Computed values

With r²SCAN, we obtain for Ga<sub>2</sub>AlN<sub>3</sub> in P3m1, no. 156 (under 20 GPa) a volumetric change of -8.020 %.